tetragonal CsNaZn₂P₂ (P4mm) | vdW-DF2 | theoretical direct band gap 0.426 eV
orthorhombic Ca₃SnF₂ (Cmcm) | SG4 | theoretical direct band gap 0.982 eV
Li2AlGaSe2Te2 (P1) | revPBE0 | theoretical direct band gap 2.253 eV
monoclinic Cs₃RhF₆ (C2/m) | DFT-HSE06 | theoretical direct band gap 4.724 eV
orthorhombic GaSc₂N₃ (Cmcm), +1.5% (100) biaxial strain | DFT-HSE06 | theoretical direct band gap 2.553 eV
tetragonal AuInS₂ (P4₂/m), +0.5% (001) biaxial strain | DFT-HSE06 | theoretical direct band gap 4.195 eV | hole effective mass mh* harmonically averaged over directions 1.463 m_e
rhombohedral Mg₄Ge₃Se₅Te₂ (R3m), -3% (0001) biaxial strain, out-of-plane dimension fixed | DFT-HSE06 | theoretical direct band gap 1.446 eV | energy relative to the unstrained structure 20.17 meV per atom | direction-averaged in-plane stress σip (positive for tension) -5.018 GPa
tetragonal SrYF₅ (P4/mmm), lattice fixed to that of SrLaF₅ | DSH | theoretical direct band gap 11.05 eV